r²SCAN predicts that O_i in triclinic Na9Li19Si7O28 (P1, no. 1) has a binding energy of one added O atom of 0.29 eV, a volume that one added O atom takes up of 8.0 Å³ and a change of the cell's net moment with one O atom added of 0.00 μB.